rVV10 run on FeOI [P2/c, no. 13] finished: a-axis lattice constant = 3.677 Å, cell length b = 8.965 Å, unit-cell edge length c = 5.216 Å, density = 5.331 g cm⁻³, mean nearest-neighbour distance = 2.224 Å, conventional unit cell angle β = 133.9 °
HSE06 run on YNi2Ga2 [Fddd, no. 70] finished: min. optical phonon freq. at Γ (imag. as negative) = 55.49 cm^-1
MACE-MPA-0 (machine-learned potential) run on Sr2In6Cd [P-3m1, no. 164] finished: modulus of rigidity (Hill average) = 12.11 GPa, E_Hill = 32.23 GPa, elastic stiffness c11 = 47.41 GPa, elastic stiffness c12 = 22.69 GPa, elastic stiffness c13 = 23.30 GPa, elastic stiffness c33 = 52.40 GPa
r2SCAN run on TiFe2Zn [P4/mmm], on the lattice of TiFe2Cd (remark: doubtful) finished: incompressibility = 68 GPa
HSE06 run on HfTi2Cr2N5 [R3m, no. 160], biaxially strained by +0.8% in the (0001) plane finished: magnetic moment per atom = 0.53 μB/atom
G0W0+BSE run on BiSbSi2O7 [C2, no. 5] finished: lowest direct exciton binding energy = 0.482 eV, R at 589 nm = 11.88 %, real part of the complex refractive index at 589 nm = 2.052
HSE06+D3 run on 1T-PtS2 [P-3m1], +4.5% shear strain between [11-20] and [0001] finished: calculated minimum direct band gap = 1.560 eV, energy difference ΔE with respect to the unstrained lattice = 2.638 meV/atom, shear component of the stress tensor = 1.025 GPa
GW (G0W0 from r2SCAN) run on Na4CdAs2 [R-3m, no. 166] finished: calculated minimum direct band gap = 1.588 eV